Calculated properties

Formula  Case  Functional  Remark  ΔG⦵ at 25 °C [kJ/mol]
aqueous conversion of [Co(CH2N5)(OH)(H2O)4]⁺ (octahedral, singlet, ligand bound by 1 ring N) to [Co(CH2N5)(OH)(H2O)3]⁺ (trigonal bipyramidal, quintet, ligand bound by 1 ring N)  balanced by liquid water; ligand, in any protonation state: 5-aminotetrazolate  PBE0-D3(BJ)/SMD//B3LYP-D4 with no outer waters  not checked against measurements; a structure keeps a stray imaginary mode  -28.8
aqueous conversion of [Pb(SO4)2(H2O)4]²⁻ (octahedral, singlet, ligand bound by 2 sulfuryl O) to [Pb(SO4)2(H2O)2]²⁻ (pyramidal, with the ion at the apex, singlet, ligand bound by 2 sulfuryl O)  balanced by liquid water; ligand, in any protonation state: sulfate  ωB97M-V/SMD//B3LYP-D4 with 12 explicit outer waters and a learned potential's vibrations  not checked against measurements; unsure by about 10 kJ/mol  12.0
aqueous conversion of [Sc(C2H5O7P2)(H2O)4] (pentagonal bipyramidal, singlet, ligand bound by 3 phosphoryl O, protonated at alcohol O and phosphoryl O) to [Sc(C2H6O7P2)(OH)(H2O)3] (octahedral, singlet, ligand bound by 2 phosphoryl O, protonated at alcohol O and phosphoryl O ×2)  balanced by liquid water; ligand, in any protonation state: 1-hydroxyethane-1,1-diphosphonate  ωB97M-V/SMD//B3LYP-D4 with no outer waters  not checked against measurements  8.1
the aqueous conversion of [Fe(NO3)2(H2O)3] (pentagonal bipyramidal, quintet, ligand bound by 4 O) to [Fe(NO3)2(H2O)2] (octahedral, quintet, ligand bound by 4 O)  balanced by liquid water; ligand, in any protonation state: nitrate  r2SCAN-D4/SMD//B3LYP-D4 with no outer waters  not checked against measurements  20.7
aqueous conversion of [Ce(C6H4O2)2(OH)(H2O)]²⁻ (octahedral, doublet, ligand bound by 4 phenolic O) to [Ce(C6H4O2)2(OH)(H2O)3]²⁻ (capped octahedral, doublet, ligand bound by 3 phenolic O)  balanced by liquid water; ligand, in any protonation state: catecholate  ωB97M-V/SMD//B3LYP-D4 with 12 explicit outer waters and a learned potential's vibrations  not checked against measurements; unsure by about 10 kJ/mol  18.0
aqueous conversion of [GeF(OH)(H2O)2] (seesaw, singlet) to [GeF(OH)(H2O)] (trigonal pyramidal, singlet)  mass-balanced with liquid-phase water  LC-ωPBE-D3(BJ)/SMD//B3LYP-D4 with no outer waters  not checked against measurements  -18.9
aqueous conversion of [Cd(C2O4)(OH)(H2O)2]⁻ (distorted trigonal bipyramidal, singlet, ligand bound by 2 carboxyl O) to [Cd(C2O4)(OH)(H2O)]⁻ (tetrahedral, singlet, ligand bound by 2 carboxyl O)  balanced by liquid water; ligand, in any protonation state: oxalate  r2SCAN-D4/SMD//B3LYP-D4 with no outer waters  not checked against measurements  4.6
the aqueous conversion of [Ni(C3H4N2)3(H2O)3]²⁺ (octahedral, triplet, ligand bound by 3 ring N, protonated at ring N ×3) to [Ni(C3H4N2)3(H2O)]²⁺ (square planar, singlet, ligand bound by 3 ring N, protonated at ring N ×3)  balanced by liquid water; ligand, in any protonation state: imidazole  ωB97M-V/SMD//B3LYP-D4 with no outer waters  not checked against measurements  73.0
aqueous conversion of [Pb(C4H3O6)(H2O)]⁻ (distorted seesaw, singlet, ligand bound by 1 alcohol O, 1 alcohol OH and 1 carboxyl O, protonated at coordinated alcohol O) to [Pb(C4H4O6)(OH)]⁻ (trigonal pyramidal, singlet, ligand bound by 2 carboxyl O, protonated at alcohol O ×2)  balanced by liquid water; ligand, in any protonation state: L-tartrate  r2SCAN-D4/SMD//B3LYP-D4 with no outer waters  not checked against measurements  15.8
aqueous conversion of [CeF2(OH)(H2O)5]⁺ (dodecahedral, singlet) to [CeF2(OH)(H2O)3]⁺ (octahedral, singlet)  mass-balanced with liquid-phase water  PBE0-D3(BJ)/SMD//B3LYP-D4 with no outer waters  not checked against measurements  -14.9
the aqueous conversion of [La(C6H4O2)(OH)(H2O)4] (distorted pentagonal bipyramidal, singlet, ligand bound by 2 phenolic O) to [La(C6H4O2)(OH)(H2O)5] (dodecahedral, singlet, ligand bound by 2 phenolic O)  balanced by liquid water; ligand, in any protonation state: catecholate  r2SCAN-D4/SMD//B3LYP-D4 with no outer waters  not checked against measurements  6.6
the aqueous conversion of [Mn(CH2N5)(OH)(H2O)4] (distorted octahedral, sextet, ligand bound by 1 ring N) to [Mn(CH2N5)(OH)(H2O)3] (trigonal bipyramidal, sextet, ligand bound by 1 ring N)  balanced by liquid water; ligand, in any protonation state: 5-aminotetrazolate  r2SCAN-D4/SMD//B3LYP-D4 with no outer waters  not checked against measurements  -7.6
the aqueous conversion of [Ru(C2H7NO)2(H2O)2]²⁺ (octahedral, singlet, ligand bound by 2 alcohol OH and 2 amine N, protonated at coordinated alcohol O ×2) to [Ru(C2H7NO)2(H2O)3]²⁺ (octahedral, singlet, ligand bound by 1 alcohol OH and 2 amine N, protonated at alcohol O and coordinated alcohol O)  balanced by liquid water; ligand, in any protonation state: ethanolamine  r2SCAN-D4/SMD//B3LYP-D4 with no outer waters  not checked against measurements  17.3
aqueous conversion of [Ce(H3SiO4)2(H2O)6]⁺ (square antiprismatic, doublet, ligand bound by 2 O, protonated at O ×6) to [Ce(H3SiO4)2(H2O)4]⁺ (octahedral, doublet, ligand bound by 2 O, protonated at O ×6)  balanced by liquid water; ligand, in any protonation state: silicate  PBE0-D3(BJ)/SMD//B3LYP-D4 with no outer waters  not checked against measurements  4.8
the aqueous conversion of [Pb(C4H5O6)(H2O)4]⁺ (roughly square pyramidal, singlet, ligand bound by 1 carboxyl O, protonated at alcohol O ×2 and carboxyl O) to [Pb(C4H5O6)(H2O)3]⁺ (seesaw, singlet, ligand bound by 1 carboxyl O, protonated at alcohol O ×2 and carboxyl O)  balanced by liquid water; ligand, in any protonation state: L-tartrate  ωB97M-V/SMD//B3LYP-D4 with no outer waters  not checked against measurements  2.0
aqueous conversion of [Cu(C3H5O3)(H2O)2] (distorted T-shaped, singlet, ligand bound by 1 carboxyl O, protonated at alcohol O) to [Cu(C3H5O3)(H2O)] (linear, singlet, ligand bound by 1 carboxyl O, protonated at alcohol O)  balanced by liquid water; ligand, in any protonation state: L-lactate  r2SCAN-D4/SMD//B3LYP-D4 with no outer waters  not checked against measurements  -0.8